According to HISS, In2STe2 (Imm2) has a calculated band-gap energy of 2.28 eV.

According to DFT-LDA, MoRu2Si (P4/mmm) has a bulk modulus of 310 GPa.

According to DFT (r2SCAN), La4Pt4MgCd (C2/m) has a formation energy of -1.00 eV per atom.

At the PET-OMat-S (machine-learned potential) level, SSc2 (P4/nmm) (-0.75% equibiaxial strain in (100)) shows an atomic volume of 20.7 Å³/atom.